Simulation summary

compound; symmetry; system; experiment; theory; remark; result
La₂NiSb₄; P4̄m2; -; -; r²SCAN; -; "ω_p 3.6 eV; ⟨v_F²⟩^(1/2) 0.52 ×10⁶ m/s; D(E_F) including both spins 0.52 per eV per atom; electron-phonon coupling parameter λ_ep 0.40; electron–phonon transport coupling constant λ_tr 0.44; phonon energy at which the cumulative transport electron-phonon coupling reaches half its total 12 meV"
CsPdCl3; Ibam; -; -; HSE06; -; "electronic part of the relative permittivity (ε_el) 3.19; refr. index 1.79; refractive index anisotropy (Δn) 0.384; optical reflectivity at photon energies below E_g 0.080; electronic polarisability 15.0 Å³ per formula unit"
LaMg₃As₃; R3̄; at T = 600 K; -; r²SCAN+rVV10; -; "intragrain lattice thermal conductivity along a for a grain size of 100 nm 1.5 W/mK; lattice thermal conductivity along the b axis within a single 100 nm grain 1.5 W/mK; phonon thermal conductivity in the c direction inside one 100 nm grain 1.5 W/mK"
Y₂Cu₂O₂TeSe; P4mm; -; -; r²SCAN; -; ε_s 18.8
BaCa(BO₃)F; Cm; hole transport; -; r²SCAN + SOC; -; "Seebeck coefficient at 300 K and a carrier concentration of 1e+18 cm⁻³ 665 μV K⁻¹; Seebeck coefficient at 300 K and a carrier concentration of 1e+19 cm⁻³ 467 μV K⁻¹; Seebeck coefficient at 300 K and a carrier concentration of 1e+20 cm⁻³ 272 μV K⁻¹; Seebeck coefficient at 300 K and a carrier concentration of 1e+21 cm⁻³ 90 μV K⁻¹"
KSmSe₂; R3̄m; -; -; r²SCAN+rVV10; -; heat of formation -2.05 eV per atom
Na₂MgSiO₄; Pna2₁; -; -; r²SCAN; without LO-TO splitting; highest Γ-point phonon frequency 1000 cm-1
B1 TlCl; -; -; TlCl (Pm-3m): zone-centre LO phonon = 158 cm⁻¹ (infrared reflectivity oscillator fit); r²SCAN+rVV10 and r²SCAN; -; "wavenumber of the most intense infrared band 85 cm-1; intensity of the strongest infrared line 334 km/mol; sum of IR intensities 334 km/mol; largest ω_LO among the polar modes 168 cm-1"